crystal & case & theory & remark & computed band gap Eg (counting any defect levels) [eV] \\
\hline
polar orthorhombic (Pca21) ZrO2 with Lu on 6.25% of the cation sites and compensating vacancies on 1.56% of the O sites & stress-free, one quasi-random Zr30Lu2O63 cell & HSE06 & not checked against measurements & 4.93 \\